DFT results

Within HSEsol, a substitutional Sn impurity at the Mo site (SnMo) in A15 Mo<sub>3</sub>Al (1 out of 24) is found to have a density of states within about 0.4 eV of the Fermi level of 0.376 states/eV per atom.